{"formula": "SiC₃O₈", "sg": "#5", "xc": "PBEsol", "remark": "doubtful: the cell and its end members may not have kept one structure", "energy of mixing from SiO2 and CO2 in the P1 structure [meV/atom]": 19.89}